Computed values

We ran HSE on a neutral Te-on-S antisite defect (TeS) (site 2 of 4) in Cd3Zn3S4Te2 (P3m1) (supercell size: 36 atoms) and found that its mean outward NN displacement Δr around the defect is 0.220 angstrom and its largest host-atom relaxation distance is 0.236 angstrom.
We ran HISS on the (10-10) surface of Au5Sn (R32) (slab thickness = 8.8 Å) and found that its electron work function is 4.9 eV.
When a neutral vacant Zr site (VZr) in Zr2BTe (P63/mmc) (relative to the pure elements, supercell of 32 atoms) is calculated with HSE (remark: doubtful: it includes the strain energy of another functional's geometry), the formation energy is 5.8 eV.
When Cu2HgGeS2Te2 (Fmm2) is calculated with r²SCAN, the ΔEf is -0.2 eV/atom.